Calculated properties

Compound	Symmetry	Theory	Result	lab value
filled skutterudite LaFe4Sb12	-	HSEsol	enthalpy of formation -0.12 eV/atom	-
potassium trimolybdate	C2/c	r2SCAN+D3	enthalpy of formation -2.20 eV/atom	-
Ru-In compound RuIn3	P4_2/mnm	DFT (PBE)	V/N 23.1 Å^3/atom	-
lithium barium fluoride	Pm-3m	r2SCAN+rVV10	total (electronic + ionic) dielectric constant 11.9	static permittivity 11.71 (cubic)
cesium	Im-3m	B3LYP	lattice constant a 6.291 angstrom	a = 6.06 Å (bcc)
AuTeI	P2_1/c	DFT (PBE)	enthalpy of formation -0.14 eV/atom	-
orthorhombic europium(III) fluoride	-	DFT (PBEsol)	magnetization M 1.50 μB/atom	-
α-WB	I41/amd	BLYP	enthalpy of formation -0.20 eV/atom	formation enthalpy -66.1 kJ/mol (tetragonal, 298 K)